Computed values

| compound | case | theory | remark | resonant phonon-scattering frequency [THz] |
|---|---|---|---|---|
| 3C-SiC | substitutional La impurity at the Si site, charge state q = 0, spin S = 1/2 | r²SCAN + T-matrix | not checked against measurements; leaves out scattering by the defect's spin or reorientation | 2.4 |